Simulation summary

Pd2TeSe (P-6m2) / PBEsol / magnetic moment per atom: 0.0 μB/atom
Ti2Ga2C (P63/mmc) / PBEsol / magnetic moment per atom: 0.0 μB/atom
Mg3NiPt2Sn3 (I-4m2) / r²SCAN / magnetic moment per atom: 0.0 μB/atom
K2AcNb3O9 (#123) / r²SCAN / magnetic moment per atom: 0.0 μB/atom
Li4PdHg2Cd (R3m) / r²SCAN / magnetic moment per atom: 0.0 μB/atom
LaMgAg (#189) / r²SCAN / magnetic moment per atom: 0.0 μB/atom
HfTiInN (#164) / r²SCAN / magnetic moment per atom: 0.0 μB/atom
BaSi2Se5 (Pnma) / r²SCAN+rVV10 / magnetic moment per atom: 0.0 μB/atom
RhZnSb (F-43m) / r²SCAN+rVV10 / magnetic moment per atom: 0.0 μB/atom
Zr2TcOs (#225) / r²SCAN / magnetic moment per atom: 0.0 μB/atom
Ni2Cr2S5 (C2/m) / r²SCAN / magnetic moment per atom: 0.0 μB/atom
AlSn2Cl7 (#157) / rev-vdW-DF2 / magnetic moment per atom: 0.0 μB/atom
KBa2WO5(OH) (P1) / r²SCAN / magnetic moment per atom: 0.0 μB/atom
Ca3PN (#167) / r²SCAN+rVV10 / magnetic moment per atom: 0.0 μB/atom
BiCr3Se6 (#12) / r²SCAN+rVV10 / magnetic moment per atom: 0.9 μB/atom
SrGaCl3 (#161) / r²SCAN+rVV10 / magnetic moment per atom: 0.0 μB/atom